{"compound": "HfThCl8", "space_group": "I-4m2, no. 119", "system": "ε_biax = +0.5% in the (110) plane", "method": "r²SCAN", "εs": 15}